Calculations on an unsupported 8-cation-layer (110) slab cleaved from ferroelectric o-HfO$_{2}$ (Pca21) (polar axis [001], H$_{2}$O-covered surfaces (5 H$_{2}$O/36 Å² each)) with r2SCAN+rVV10 (remark: not checked against measurements; some molecules are loosely bound and turn easily; sensitive to the arrangement of H) yield a mean d(cation–OH) for OH bonded to 3 cations on the face with higher E$_{vac}$ of 2.24 Å, an average Bader charge of OH bonded to 3 cations on the surface with the higher vacuum level of -0.68 e, a mean Bader charge of H2O bound to no cations (at the face with the higher vacuum level) of -0.01 e, an average bond length of H$_{2}$O bonded to 1 cation on the surface with the higher vacuum level of 2.21 Å and an avg. Bader charge of 1-fold cation-coordinated H$_{2}$O on the slab face with higher E$_{vac}$ of 0.00 e.
Calculations on a free-standing (011) film of 8 cation layers cut from polar orthorhombic (Pca21) ZrO2 (polar axis c, with 4 H2O taken up on each face per 38 Å² cell) with r2SCAN+rVV10 (remark: not checked against measurements) yield a d$_{avg}$(OH–cation) for 3-fold coordination at the positive polar surface of 2.27 Å, a mean Bader charge on OH bonded to 3 cations at the positive polar face of -0.70 e, a mean Bader charge of H2O bound to no cations (at the polarization's positive face) of 0.00 e, an average bond length of H$_{2}$O coordinated to 1 cation on the positively polarized surface of 2.36 Å and a mean net charge from Bader analysis of H$_{2}$O with 1 cation neighbour on the polarisation's positive face of 0.00 e.